Computed values

formula; symmetry; system; method; remark; result
H-covered Si(001)-2×1, strained by +3.0% in its plane; -; neutral Ge atom on Si's site, 2.51 nm² cell; HSE06-D3(BJ)//r2SCAN+rVV10; r2SCAN+rVV10 missed its lab check; segregation energy from the ninth atomic layer to the sixth atomic layer (negative if favourable) 0.00 eV
hydroxylated bixbyite In2O3(111) (3.4 bridging OH/nm²) after adsorption of 1.1 HF/nm²; -; removal of one surface atom as H2O(g), 1.78 nm² cell; HSE06//r2SCAN+rVV10; "not checked against measurements; a rebuilt layer, which a real surface needn't reach; an upper bound"; removal energy (at the easiest site found, with any ligands taken from the surface) 1.15 eV
bare α-Al2O3(0001); -; "surface O atom (bonded to 3 Al, and to P of the adsorbate; level with the adsorbate-free surface's top heavy atom; one of 3 alike) beside reacted PCl3 (split into P (on O) and 3 × Cl (on Al)), coverage 0.73 per nm²"; r2SCAN+rVV10; other products may be lower; "shortest bond length O-Al 1.94 Å; longest bond length O-Al 2.22 Å; bond length O-P (to the adsorbate) 1.68 Å"
single gas-phase pair of neutral Al and Sn atoms; -; lowest electronic state found, classical scattering by the repulsive part of the potential, by centre-of-mass energy; scalar-relativistic r2SCAN; "not checked against measurements; the basis may hold a barely bound electron too tightly"; momentum-transfer cross section (at 3000 eV) 0.558 Å²
β-N4Si3; -; O_i–O_i center, charge -2, C1 symmetry; PBEsol at r2SCAN's lattice; the defect has a further local mode, which wasn't calculated; "mean distance from O to 2 Si neighbours (for the defect's O with the longer distance to its nearest Si) 1.678 Å; bond length O-Si (the shortest at the defect) 1.617 Å; bond length N-N (at the defect) 1.431 Å"
transition state of the gas-phase reaction Hf(CH3O)3Cp + cyclo[NHSiH2NHSiH2] → Hf(NHSiH2NHSiH2(cyclo[CHCHCHCHCH]))(CH3O)3; -; "singlet path; second reactant: a molecular model of a silazane ring of two Si; surface modeled: silicon nitride"; ωB97X-D3(BJ); another of the model's groups binds in the highest saddle, which may lie too low; "Hf-C distance (breaking bond) 2.65 Å; Hf-C Mayer bond order (breaking bond) 0.38; Si-N distance (breaking bond) 1.88 Å; Si-N Mayer bond order (breaking bond) 0.76; Hf-N distance (forming bond) 2.23 Å; Hf-N Mayer bond order (forming bond) 0.53"
cubic AlNi; Pm-3m; interstitial oxygen (O_i) diffusion; RPBE on rescaled r2SCAN geometries; not checked against measurements; "migration barrier for diffusion in three dimensions (without zero-point energy) 0.12 eV; migration barrier for diffusion in three dimensions (with zero-point energy from r2SCAN) 0.09 eV"
OH on S's site in free-standing monolayer 1T-ZrS2; -; -; HSE; "a carrier spreads over the cell; such sites, shapes and spins missed their lab check"; net spin moment (charge 0) 1 μB
GaAs (F-43m) with Mg replacing 1.56% of the Ga atoms (3.4×10²⁰ cm⁻³); -; periodic array of neutral dopants, at the undoped r2SCAN lattice; r²SCAN; not checked against measurements; calculated change in the band gap from the dopants' lattice strain alone -0.018 eV
AlN; -; V_Al–S_N center, charge -2; r²SCAN; such values missed their lab check, which had only other elements; "initial-state Al 2p binding-energy shift from the perfect crystal (one atom 2.6 Å from the defect's centre, the lower in value of 2 sorts there) -0.58 eV; initial-state Al 2p binding-energy shift from the perfect crystal (one atom 2.6 Å from the defect's centre, the higher in value of 2 sorts there) -0.50 eV; initial-state Al 2p binding-energy shift from the perfect crystal (one atom 2.7 Å from the defect's centre) -0.56 eV; initial-state Al 2p binding-energy shift from the perfect crystal (one atom 2.9 Å from the defect's centre) -1.02 eV; initial-state Al 2p binding-energy shift from the perfect crystal (mean over 4 atoms 3.2 Å from the defect's centre) -1.31 eV; initial-state Al 2p binding-energy shift from the perfect crystal (mean over 2 atoms 3.5 Å from the defect's centre) -1.17 eV"
hexagonal C; P6_3/mmc; graphitic structure, in shear on (0001) along [2-1-10], other stresses relaxed; r2SCAN+rVV10; -; "strain energy (at 10.9% shear strain) 1.1 meV/atom; strain energy (at 11.4% shear strain) 1.2 meV/atom; strain energy (at 12.2% shear strain) 1.3 meV/atom; strain energy (at 14% shear strain) 1.5 meV/atom; strain energy (at 17.5% shear strain) 1.7 meV/atom"
Co_Ru at the Σ5(310)[001] STGB in RuAl (CsCl structure); -; 3.55 solute atoms per nm²; LDA + Landauer transport; "the same calculation in r2SCAN missed its lab check on pure metals' clean boundaries; what a magnetic solute adds depends strongly on the functional; may not be converged"; "specific resistance of one spin channel alone (spin up) 4.09 fΩ m²; specific resistance of one spin channel alone (spin down) 4.03 fΩ m²"
orthorhombic AlCu3; Pmmn; V_Cu center, with the a axis shorter than b; r²SCAN; this method missed its lab check on diffusion in compounds; activation energy of diffusion, formation plus migration (along c, stoichiometric crystal at 300 °C) 1.95 eV
hydroxylated monoclinic HfO2(-111) with 2.3×10¹⁴ cm⁻² terminal and 2.3×10¹⁴ cm⁻² bridging OH groups; -; "reaction O-H* + O-Hf(OMe)3* → (O)2Hf(OMe)2* + MeOH (later ligand exchange; following O-H* + Hf(OMe)4 → O-Hf(OMe)3* + MeOH; the grafted Hf is bonded to two O of the surface), 1.31 nm² cell"; HSE06-D3(BJ)//r2SCAN+rVV10; not checked against measurements; "reaction energy (to the separated products) 3.51 eV; reaction energy (to the separated products, at the best site found) 2.25 eV; reaction energy (to the adsorbed products, before desorption) 1.91 eV; desorption energy of the gaseous product 1.59 eV"
HfO2/SiO2/Si0.5Ge0.5(001) (channel strained to Si); -; "Si atom (bonded to 4 O at 1.61 to 1.63 Å; 1.9 Å into the amorphous SiO2 from the Si0.5Ge0.5/SiO2 interface at the channel's upper face) in a stack"; HSE06 ΔSCF; "atoms' shifts narrowly missed their lab check; one small model of the interface; the alloy is an ordered stand-in; the frozen core made Si's shifts 12% too large in test molecules; includes this model's interface dipole"; core-level Si 2p binding-energy shift (relative to the mean line inside the Si0.5Ge0.5) 3.65 eV
methylated amorphous SiO2 (a model of SiOCH), with 2.8 Si-CH3 and 1.4 OH per nm²; -; "reaction [C4H9O3P]H* + RuO4 → [C4H9O3P]ORuO2(OH)* at a full inhibitor layer of butylphosphonic acid (bound by BuPO3H2 + OH* → PC4H10O3* + H2O; 0.7 per nm²), 1.45 nm² cell, gas at 10 Pa"; transition-state theory on ωB97M-V//r2SCAN+rVV10; "not checked against measurements; its electronic state is in doubt; one patch of a glass that a learned potential made; the slab may have a lower form; with estimated vibrations"; "Arrhenius activation energy of the reaction from the adsorbed state (250 °C) 0.99 eV; log10 of the rate constant of the reaction from the adsorbed state in s⁻¹ (250 °C) 2.9; log10 of the reverse rate constant in s⁻¹ (250 °C) -17.6; log10 of the reaction probability per collision (250 °C) -9.8"